First-principles data

crystal & case & method & remark & E(+1/0) − E$_V$ in terms of the 4H-SiC valence band edge [eV] \\
\hline
interstitial C near the interface of SiO2 on the polar faces of 4H-SiC & 4.5 Å into the amorphous SiO2 from interface 2, the C face, (000-1), of 4H-SiC against SiO2, bonded to 1 O + 1 Si at charge +2, bonded to 1 O + 2 Si at charge -2 & TASK & one site in one model; includes a wider rearrangement of the stack; the same calculation in HSE06 missed its lab check & 0.30 \\
interstitial O defect in the near-interface region of an Al$_2$O$_3$/4H-SiC(0001) stack & 0.4 Å into the amorphous Al2O3 from interface 2, the C face, (000-1), of 4H-SiC against Al2O3, bonded to 1 C + 2 Si at charge +2, bonded to 1 Al + 1 C at charge -2 & HISS & one site in one model; one charge is only metastable; the same calculation in HSE06 missed its lab check & -0.38 \\